First-principles data

formula & symmetry & case & method & surface energy σ [J m⁻²] \\
\hline
(100) monoclinic IrCoSi2 surface & #4 & 9.2 Å thin film & PBE & 2.13 \\